- Li2ZnGaAlS5 (C2, no. 5): r2SCAN+rVV10 formation energy per atom -1.24 eV per atom
- BaAgSF (P4/nmm, no. 129): r2SCAN+rVV10 calculated direct gap E_g^dir 1.92 eV
- Rb3LiSi4 (P213, no. 198): r2SCAN+rVV10 total magnetic moment per atom 0.00 μB/atom
- ZrNiSi(210) (Pnma, no. 62), no spin: r2SCAN meta-GGA work function Φ 4.25 eV